{"compound": "F-doped SnO2 (P42/mnm, 2.08% of O sites substituted, 1.1×10²¹ cm⁻³)", "system": "regularly spaced neutral dopants, constrained to the pristine r2SCAN cell", "method": "DFT-r2SCAN", "remark": "not checked against measurements", "average relative change in lattice parameter for an unconstrained cell [%]": 0.327, "stress-free strain along c [%]": 0.410, "eigenstrain perpendicular to the c axis [%]": 0.286, "dopant lattice expansion coefficient β = (Δa/a)/N [Å³]": 2.84, "calculated ΔEg from dopant-induced strain only [eV]": -0.117}
{"compound": "N-substituted 4H-SiC (P63mc, 2.08% of Si atoms replaced, dopant density 1.0×10²¹ cm⁻³)", "system": "periodic array of neutral dopants, site beside 4 C (hexagonal), at the undoped r2SCAN lattice, site symmetry 3m", "method": "DFT-r2SCAN", "remark": "not checked against measurements; another form is close in energy, and other methods may prefer it", "average relative change in lattice parameter for an unconstrained cell [%]": -0.178, "stress-free strain along c [%]": 0.258, "eigenstrain perpendicular to the c axis [%]": -0.396, "dopant lattice expansion coefficient β = (Δa/a)/N [Å³]": -1.76, "calculated ΔEg from dopant-induced strain only [eV]": -0.034}
{"compound": "As-doped 3C-SiC (F-43m, 7.6×10²⁰ cm⁻³, 1.56% of Si sites substituted)", "system": "regularly spaced neutral dopants, constrained to the pristine r2SCAN cell", "method": "DFT-r2SCAN", "remark": "not checked against measurements", "average relative change in lattice parameter for an unconstrained cell [%]": 0.046, "dopant lattice expansion coefficient β = (Δa/a)/N [Å³]": 0.61, "calculated ΔEg from dopant-induced strain only [eV]": 0.001}
{"compound": "3C-SiC (F-43m) with Bi on 3.7% of the C sites (1.8×10²¹ cm⁻³)", "system": "periodic array of neutral dopants, at the undoped r2SCAN lattice", "method": "DFT-r2SCAN", "remark": "not checked against measurements", "average relative change in lattice parameter for an unconstrained cell [%]": 1.515, "dopant lattice expansion coefficient β = (Δa/a)/N [Å³]": 8.46, "calculated ΔEg from dopant-induced strain only [eV]": 0.029}
{"compound": "Ge (Fd-3m) with As on 0.781% of the Ge sites (3.4×10²⁰ cm⁻³)", "system": "periodic array of neutral dopants, at the undoped r2SCAN lattice", "method": "DFT-r2SCAN", "remark": "rough, as the carriers share unlike valleys", "average relative change in lattice parameter for an unconstrained cell [%]": 0.099, "dopant lattice expansion coefficient β = (Δa/a)/N [Å³]": 2.89}
{"compound": "bulk Ge (Fd-3m) containing Al_Ge defects at a site fraction of 1.85% (8.1×10²⁰ cm⁻³)", "system": "regularly spaced neutral dopants, constrained to the pristine r2SCAN cell", "method": "DFT-r2SCAN", "average relative change in lattice parameter for an unconstrained cell [%]": 0.057, "dopant lattice expansion coefficient β = (Δa/a)/N [Å³]": 0.71}
{"compound": "SiGe:Ga (F-43m, N_Ga = 3.7×10²⁰ cm⁻³, 1.56% of Si sites)", "system": "ordered alloy phase, periodic dopants in the neutral charge state, lattice vectors of the r2SCAN-relaxed undoped host", "method": "DFT-r2SCAN", "remark": "not checked against measurements", "average relative change in lattice parameter for an unconstrained cell [%]": 0.033, "dopant lattice expansion coefficient β = (Δa/a)/N [Å³]": 0.89, "calculated ΔEg from dopant-induced strain only [eV]": 0.002}
{"compound": "ZnO (P63mc) at a doping level of 1.2×10²¹ cm⁻³ (2.78% substitution of Zn by Ca)", "system": "regularly spaced neutral dopants, constrained to the pristine r2SCAN cell", "method": "DFT-r2SCAN", "remark": "not checked against measurements", "average relative change in lattice parameter for an unconstrained cell [%]": 0.350, "stress-free strain along c [%]": 0.168, "eigenstrain perpendicular to the c axis [%]": 0.441, "dopant lattice expansion coefficient β = (Δa/a)/N [Å³]": 2.98, "calculated ΔEg from dopant-induced strain only [eV]": -0.012}
{"compound": "ZnO (P63mc) with Zr on 1.39% of the Zn sites (5.9×10²⁰ cm⁻³)", "system": "periodic array of neutral dopants, at the undoped r2SCAN lattice", "method": "DFT-r2SCAN", "remark": "not checked against measurements", "average relative change in lattice parameter for an unconstrained cell [%]": 0.280, "stress-free strain along c [%]": 0.176, "eigenstrain perpendicular to the c axis [%]": 0.333, "dopant lattice expansion coefficient β = (Δa/a)/N [Å³]": 4.77, "calculated ΔEg from dopant-induced strain only [eV]": -0.011}
{"compound": "InP (F-43m) with O on 3.7% of the P sites (7.3×10²⁰ cm⁻³)", "system": "periodic array of neutral dopants, at the undoped r2SCAN+rVV10 lattice", "method": "DFT-r2SCAN", "remark": "not checked against measurements", "average relative change in lattice parameter for an unconstrained cell [%]": -0.424, "dopant lattice expansion coefficient β = (Δa/a)/N [Å³]": -5.83, "calculated ΔEg from dopant-induced strain only [eV]": 0.074}
{"compound": "ZnO (P63mc) with Ge on 2.08% of the Zn sites (8.8×10²⁰ cm⁻³)", "system": "periodic array of neutral dopants, at the undoped r2SCAN lattice", "method": "DFT-r2SCAN", "remark": "not checked against measurements", "average relative change in lattice parameter for an unconstrained cell [%]": 0.208, "stress-free strain along c [%]": 0.377, "eigenstrain perpendicular to the c axis [%]": 0.124, "dopant lattice expansion coefficient β = (Δa/a)/N [Å³]": 2.36, "calculated ΔEg from dopant-induced strain only [eV]": -0.012}
{"compound": "crystalline silicon (Fd-3m) doped to 1.5×10²¹ cm⁻³ with substitutional nitrogen (3.12 atomic percent)", "system": "ordered neutral dopants, r2SCAN lattice parameters of the pristine host, site symmetry 3m", "method": "DFT-r2SCAN", "remark": "another form is close in energy, and other methods may prefer it", "average relative change in lattice parameter for an unconstrained cell [%]": -0.937, "dopant lattice expansion coefficient β = (Δa/a)/N [Å³]": -6.05}